Q: What does HSE06-D3(BJ)//r²SCAN+rVV10 give for the etch step (*CH2)2(*O)SiF + HF(g) → (*CH2)2SiF2 + *OH (HF breaking the Si-O back bond; CH2 in place of two of the site's O neighbours) on SiO$_2$(101) surface in the α-cristobalite phase with a silanol number of 4.9 OH/nm² (single silanols) (simulation cell of 1.63 nm²) (remark: not checked against measurements)?
A: The reactant adsorption energy (negative if bound) is -0.63 eV and the reaction energy from separated reactants to product is -0.04 eV.

Task: estimate the r²SCAN+rVV10 result for the reaction Si3H8(g) → Si3H7* + H* (dissociative adsorption) at two neighbouring rebonded atoms at a step's foot (bare Si and bare Si) on Si(001)-(2×1):H surface with SB steps of the rebonded type, bare only at the reaction site (A = 4.73 nm² per surface cell) (remark: not checked against measurements).
Answer: adsorption energy before reaction (negative if bound) -0.61 eV and reaction energy relative to the separated reactants -2.74 eV